DFT results

Ge1 Hf1 Mo1 (I4mm, no. 107) by DFT-PBE -> near-Fermi-level density of states (DOS, window half-width ≈ 0.2 eV) 0.412 states/eV per atom, avg. Fermi velocity vF 3.071 10⁵ m/s
Cd3AlGaSnO8 (Cm), -1% biaxial strain in the (010) plane by DFT-PBE -> calculated minimum direct band gap 0.767 eV
Hf1 O6 Pb1 Sr2 (I4/m, no. 87) by DFT-PBEsol -> electron effective mass 0.41 mₑ
N8 Si5 Zr1 (Pm, no. 6), keeping the GeSi₅N₈ lattice by vdW-DF-C09 (remark: doubtful) -> electron effective mass 1.07 mₑ
hexagonal delafossite CuScO₂ by DFT-PBE (remark: doubtful) -> directional harmonic mean hole mass ⟨1/mh*⟩⁻¹ 2.186 mₑ
Al4 Au1 Pd1 (R-3m, no. 166) by DFT-PBEsol -> near-Fermi-level density of states (DOS, window half-width ≈ 0.2 eV) 0.344 states/eV per atom
Au2 In2 S1 Se3 (C2, no. 5) by DFT (LDA) -> calculated density 7.650 g/cm3, average nearest-neighbor distance ⟨dNN⟩ 2.453 angstrom, lattice parameter a 12.07 angstrom, b-axis lattice constant 6.029 angstrom, c 5.977 angstrom, interaxial angle β in the conventional cell 117.0 degrees
ordered MgS₀.₈₇₅Se₀.₁₂₅ (P3m1, no. 156), -0.5% [0001] uniaxial strain by DFT-PBEsol -> cell volume per atom 22.9 Å³ per atom
Ge1 O8 Si1 Ti2 (Imm2, no. 44), -2% biaxial strain parallel to (001) by DFT-r2SCAN -> calculated minimum direct band gap 1.937 eV
HfSnSi2O8 (I-4m2) by DFT-PBE -> lowest q = 0 optical phonon frequency ν_opt (minus sign if imaginary) 141.9 cm-1
Er1 S2 (P4/nmm, no. 129) by LDA+U -> total magnetic moment per atom 0.97 μ_B/atom
Bi1 K2 O6 Ta1 (Fm-3m, no. 225) by DFT-PBE (remark: doubtful: the gap is so narrow that the bands may be inverted) -> directional harmonic mean hole mass ⟨1/mh*⟩⁻¹ 1.482 mₑ
Nb1 O6 Sc1 Sn2 (Amm2, no. 38) by DFT-PBE -> bulk modulus K 81 GPa
wurtzite MgSe (P63mc) by DFT-PBE -> C33 69.27 GPa, C44 14.69 GPa, polycrystalline Poisson's ratio ν (Hill average) 0.343, longitudinal wave velocity of the polycrystalline aggregate 4.568 km s⁻¹, polycrystalline transverse sound velocity 2.233 km s⁻¹, elastic-constant Debye temperature TD 249.2 K
Al3 Pt2 (P-3m1, no. 164) by r²SCAN+rVV10 -> near-Fermi-level density of states (DOS, window half-width ≈ 0.2 eV) 0.167 states/eV per atom
ordered WSe₁.₅S₀.₅, isolated sheet, ε_biax = -2% in plane by HSE06@PBE -> calculated minimum direct band gap 2.094 eV
Au1 Br1, isolated sheet by DFT (LDA) -> ionisation energy 5.24 eV
beta-Sn3N4 (P63/m) by DFT-PBE -> calculated density 5.741 g/cm3, average nearest-neighbor distance ⟨dNN⟩ 2.046 angstrom, lattice parameter a 8.916 angstrom, c 3.463 angstrom, mean Sn-site bond distance (CN = 4) 2.055 angstrom; vs expt.: Sn3N4 (γ, spinel, Fd-3m): density = 7.42 g/cm³
P1 Se3 Sn1 (P2₁/c, no. 14), -3% [100] uniaxial strain by HSEsol -> calculated minimum direct band gap 1.953 eV; vs expt.: unstrained P1 Se3 Sn1 (P21/c): band gap = 1.73 eV (single crystal)
Mg3H4O5 (P-3m1), -1% uniaxial strain along [1-100] by r²SCAN+rVV10 -> directional harmonic mean hole mass ⟨1/mh*⟩⁻¹ 1.328 mₑ
Mo1 S8 Ta1 V2 (P-6m2, no. 187) by PBE+D3(BJ) -> total magnetic moment per atom 0.16 μ_B/atom
C9 Ge2 Sn3 (R3m, no. 160) by rev-vdW-DF2 -> lattice parameter a 3.009 angstrom, c 64.19 angstrom, calculated density 6.031 g/cm3, average nearest-neighbor distance ⟨dNN⟩ 1.819 angstrom, minimum distance from Ge to its nearest neighbors 1.894 angstrom, longest Ge–X distance (X = first-shell neighbor) 1.989 angstrom
Pd1 Pt1 Se2 Te2 (P3m1, no. 156), uniaxial [11-20] strain of +3%, laterally clamped by DFT-PBEsol -> calculated VBM–CBM gap 0.00 eV
Mo2 Nb1 S8 W1 (Cm, no. 8), under 4.5 GPa by GFN1-xTB (tight binding) -> near-Fermi-level density of states (DOS, window half-width ≈ 0.4 eV) 0.312 states/eV per atom